[r²SCAN+SOC] ZrNi6Ge6 (space group P-31m): density of states within about 0.4 eV of the Fermi energy = 0.596 states/eV per atom
[B3LYP] ordered HgS0.125Te0.875 (space group Fmm2), vanadium replacing mercury (site 2 of 4), 1 out of 16 (remark: doubtful: the moment doesn't fit the electron count, so bands are partly filled on this k-mesh): total spin magnetic moment of the cell = 2 μ_B, highest spin magnetic moment among all atomic sites = 2.153 μ_B
[PET-MAD-S 1.6 (machine-learned potential)] RbVN2 (space group Fd-3m), phosphorus replacing nitrogen, 1 out of 16 (remark: doubtful: the cell's symmetry or starting geometry may have kept it from a lower structure): ΔE_sub = 1.6 eV
[DD-RSH-CAM] Ca4BiTe2I (space group I4/mmm), Ge substituting for Bi, 1 in 4 (remark: doubtful): computed largest energy gap near the Fermi level = 0.858 eV, computed occupied-unoccupied gap = 0.858 eV
[PET-OMat-S (machine-learned potential)] Pt4Cu3Al (space group C2/m): second-order elastic constant C44 = 92.31 GPa, Hill-averaged Poisson ratio = 0.353, polycrystalline longitudinal sound velocity = 4.275 km s⁻¹, transverse acoustic velocity v_T in polycrystalline form = 2.040 km s⁻¹, elastic Debye temperature θ_D = 284.0 K
[DFT-PBEsol] Y3Cu2Ga7 (space group C2/m), neutral vacancy on the gallium sublattice (7-fold site), 36-atom cell, chemical potentials of the pure elements (remark: doubtful: it relaxed to a cell whose proportions differ from the given one's by over 8%): formation energy = 1.7 eV
[PET-OMat-S (machine-learned potential)] IrCu3 (space group P4/nmm): second-order elastic constant C44 = 102.7 GPa, Hill-averaged Poisson ratio = 0.313, polycrystalline longitudinal sound velocity = 4.629 km s⁻¹, transverse acoustic velocity v_T in polycrystalline form = 2.414 km s⁻¹, elastic Debye temperature θ_D = 345.3 K
[DFT-PBEsol] Pd5Zn (space group P-62m), neutral vacancy on the palladium sublattice (next to 10 Pd and 2 Zn), 36-atom host supercell: density of states within about 0.4 eV of the Fermi energy = 1.245 states/eV per atom
[DFT-PBEsol] TiCoNiCu (110) surface (space group P4mm), 8.4-Å-thick slab: average distance from each atom to its closest neighbor = 2.381 angstrom, geometric slab thickness excluding atomic radii = 6.703 angstrom, minimum interatomic distance = 2.303 angstrom
[DFT-r2SCAN] ordered MgZr0.5Ti0.5N2 (space group P2/m), phosphorus replacing nitrogen (next to 3 Mg, 1 Ti and 2 Zr), 1 out of 16 (remark: doubtful): ΔE_sub = 3.6 eV
[r²SCAN+D3(BJ)] ordered Cs0.5Na0.5C (space group Pbcm), nitrogen replacing carbon (5-fold site), 1 out of 16: ΔE_sub = -0.6 eV
[LDA+U] Hf4CuSi (space group P4/mcc), neutral oxygen interstitial defect, 24-atom host supercell: density of states within about 0.4 eV of the Fermi energy = 0.860 states/eV per atom